Ru3Si3Ti2W (Amm2) by PET-OMat-S (machine-learned potential) → Hill-averaged shear modulus G_H 89.98 GPa, polycrystalline Young's modulus (Hill) 236.4 GPa, VRH Poisson's ratio 0.314, polycrystalline longitudinal elastic wave velocity v_l 6.211 km/s, v_t (polycrystal) 3.235 km/s, Debye temperature from elastic constants 443.9 K
AlAsGa3Sb3 (R3m) by OFR2 → DOS within ~0.2 eV of E_F 0.031 states/eV per atom
CrTa2 (I4/mmm) by HSE → frequency of the lowest Γ-point optical mode (negative values denote imaginary frequencies) 116.7 cm-1
La2LuO9Y3 (P3m1) by SevenNet-l3i5 (machine-learned potential) → formation energy -3.46 eV atom⁻¹